First-principles data

With PBEsol with the coupling to phonons, we obtain for Hf$_{2}$AuSb$_{3}$ in P-4m2, #115 a Sommerfeld coefficient γ of 11.39 mJ/(mol K²).
Calculations on CdZnS2 in I-42d with r2SCAN yield a magnetic moment of 0.00 μB/atom.
With r2SCAN, we obtain for CuAlTe$_{2}$ in I-42d, #122 a static dielectric constant of 10.1.
Calculations on NaPa$_{3}$O$_{8}$ in I4/mmm, #139 with r2SCAN+rVV10 yield a static dielectric constant of 24.5.
With r2SCAN, we obtain for K3GeClF6 in P63mc a magnetic moment of 0.00 μB/atom.
Calculations on SrLu2Po4 in P2/m with r2SCAN+rVV10 yield a volume of 37.4 Å³/atom.
Calculations on ScNbB4 in P6/mmm (wavelength: 633, thickness: 10) with r2SCAN yield a yellowness b* of 3, a chroma C* of 3, a share of sunlight that a flat surface absorbs of 44 %, a transmittance of daylight through a film 10 nm thick of 21 %, a width of the hyperbolic range of photon energy of 0.00 eV and a contrast of the reflectance between polarisations at 633 nm of 0 points.
With scattering in proportion to the density of states in r2SCAN with spin-orbit coupling, we obtain for Y$_{2}$GeI$_{2}$ in R-3m, #166 (temperature: 600) a Seebeck coefficient without doping at 600 K, with scattering in proportion to the density of states of -47 μV/K.
With r2SCAN+rVV10, averaged at 300 K, we obtain for Bi2ICl in C2/m a mean hole mass of 0.41 mₑ.
With r2SCAN, we obtain for ThRuSi$_{3}$ in I4mm, #107 a magnetic moment of 0.00 μB/atom.
With rev-vdW-DF2, we obtain for NbS$_{3}$ in P2$_{1}$/m, #11 a magnetic moment of 0.00 μB/atom.
With r2SCAN, we obtain for Mn$_{2}$BiSb in Pmmn, #59 a largest atomic moment of 4.00 μB, a magnetisation of 0.98 T, a size of the spin polarisation at Fermi level of 7 % and a lead of parallel spins over the best other order of 74 meV per magnetic atom.
Calculations on CsZr$_{3}$RuSb$_{3}$ in P6$_{3}$/m, #176 with r2SCAN+rVV10 yield a spin polarisation of the current, negative for the minority spin of 25 %, a root-mean-square Fermi velocity of 4.35 10⁵ m/s, a lowest plasma frequency of any direction of 0.34 eV, a resistivity times mean free path of 47.5 10⁻¹⁶ Ω m², a resistivity times mean free path, along the best axis of 16.2 10⁻¹⁶ Ω m² and a highest plasma frequency of 3.73 eV.
Calculations on Zr$_{2}$Be$_{2}$GeSi in P-6m2, #187 with PBEsol yield a phonon-limited resistivity at 300 K along the best direction of 15.79 μΩ cm, a ratio of the highest to the lowest resistivity by direction of 1.19, a phonon-limited resistivity at 77 K by Ziman's formula of 1.60 μΩ cm, a rise of the phonon-limited resistivity with temperature at 300 K of 0.42 % per K, a Drude lifetime of the electrons at 300 K of 62.1 fs and a plasma energy in PBEsol of 2.11 eV.
Calculations on YBr4O(ClO2) in P-1 with r2SCAN+rVV10 yield a static dielectric constant of 8.9.
With PBEsol, we obtain for Li5NiCuSi2 in P3m1 a magnetic moment of 0.00 μB/atom.
Calculations on Ca2GaAlSi2 in P3m1 with r2SCAN+rVV10 yield a magnetic moment of 0.00 μB/atom.
With PBEsol, we obtain for LiMgGa in P-62m (wavelength: 350, thickness: 10) a least plasma energy over polarisations of 4.31 eV, a ratio of the second-greatest to the greatest of the three principal plasma energies of 0.72, a reflectance at 350 nm of 77 %, a plasmonic quality −ε1/ε2 at 350 nm of 1.78, a lightness L* of 89 and a redness a* of -1.
With PBE, we obtain for Na$_{5}$SnSb$_{4}$ in P4/m, #83 a formation energy of -0.30 eV/atom.
Calculations on BaCaNi4P4 in P4/mmm with PBEsol yield a density of 5.64 g/cm³ and a states at Fermi level of 0.59 per eV per atom.
Calculations on Sr$_{2}$MgMoO$_{6}$ in I4/m, #87 with r2SCAN+U yield a formation energy of -2.87 eV/atom.
Calculations on TcGe in P2$_{1}$3, #198 with PBEsol yield a resistivity at 300 K of a square wire 8 nm wide of 89.6 μΩ cm.
With Boltzmann equation in PET-MAD, on a structure that the potential relaxed and DFT didn't, we obtain for LiCu$_{2}$TaS$_{4}$ in P-42m, #111 (temperature: 300) a share of the lattice thermal conductivity that is tunnelling between modes at 300 K by the Boltzmann equation in a learned potential of 2 %, a share of the heat-carrying phonons' scattering that is by four-phonon collisions at 300 K by the Boltzmann equation in a learned potential of 15 % and a free path beyond which half of the heat is carried at 300 K by the Boltzmann equation in a learned potential of 75.3 nm.
Calculations on Rb2ZrBr2Cl4 in I4/m with r2SCAN, of the electrons alone, at long wavelengths yield a birefringence of 0.049 and a refractive index of 1.751.
With r2SCAN, we obtain for NaLiZnO$_{2}$ in P3m1, #156 (remark: without LO-TO splitting) a highest zone-center phonon of 550 cm-1.
Calculations on Al$_{2}$UO$_{6}$ in P-31m, #162 with r2SCAN yield a formation energy of -3.26 eV/atom.
Calculations on WRe$_{2}$Al in P6$_{3}$/mmc, #194 with r2SCAN yield a density of 16.18 g/cm³, a cohesive energy of 6.53 eV/atom and a states at Fermi level of 0.749 per eV per atom.
With r2SCAN, we obtain for MgTi$_{2}$CN$_{2}$ in P-3m1, #164 a shear modulus of 177.4 GPa and a Young's modulus of 423 GPa.
Calculations on Cs$_{2}$Sn$_{2}$BrCl$_{5}$ in P2$_{1}$/c, #14 (gap: HSE06, wavelength: 589, thickness: 500) with r2SCAN+rVV10 with independent particles and HSE06's gap, where absorption reaches 1 per μm yield a photon energy at which absorption reaches 1 per μm of 3.26 eV.
Calculations on NH$_{4}$InBr$_{2}$ in P-42m, #111 with r2SCAN+rVV10 yield a density of 3.91 g/cm³ and a cohesive energy of 3.09 eV/atom.
With r2SCAN, we obtain for KTl$_{2}$ScCl$_{6}$ in Fm-3m, #225 a density-of-states mass of the holes of 11.407 mₑ, a holes' distance to the next band at their edge of 0.29 eV, a ratio of the heavier carrier's mean mass to the lighter one's of 2.22 and a mean mass of the heavier carrier of 2.75 mₑ.
Calculations on Li6Nd8Ti16O47 in Pm with r2SCAN (remark: 4f moments left out) yield a magnetic moment of 0.00 μB/atom.